Simulation summary

Calculations on the band of the Si-O stretch of OH bonded to Si (mixed with the bend of OH bonded to Si; motion of the slab's own bonds; 5 modes per cell) at the reacting site before the step O-H* + SiH3(NiPr2) → O-SiH3* + HNiPr2 on α-cristobalite SiO2(101) with 4.9 single silanols per nm² (1.6 nm² cell) with rev-vdW-DF2 yield a mean length of the stretching bonds of 1.644 Å.
Calculations on the band of the symmetric Ge-H stretch of GeH3 bonded to Ge (one mode per cell) at the reacting site after the step Ge2H6(g) → Ge2H5* + H* (at two bonded surface atoms (bare Si and bare Si)) on Si(110) covered with hydrogen except at the reacting site (cell area 1.3 nm²) with DFT-PBEsol (remark: the product may have lower forms) yield a mean length of the stretching bonds of 1.536 Å.
Calculations on the band of the Si-N stretch of NH2 bonded to Si (mixed with the motion of the slab's own bonds; the higher in wavenumber of 2 such; 2 modes per cell) at the reacting site before the step N-H* + N-Hf(NH2)3* → (N)2Hf(NH2)2* + NH3 (earlier: HfCl4 binds at N-H and loses Cl as HCl, then NH3 replaces the grafted group's Cl with NH2, releasing HCl (three times)) on β-Si$_{3}$N$_{4}$(0001) with 6.0 NH$_{2}$/nm² and 6.0 NH/nm² (cell area 1.5 nm²) with DFT-PBEsol yield a mean length of the stretching bonds of 1.732 Å.